formula; theory; mean Bader charge (Pr) [e]; mean Bader charge (Cr) [e]; mean Bader charge (O) [e]
perovskite praseodymium chromite; r2SCAN+U; 2.21; 1.85; -1.35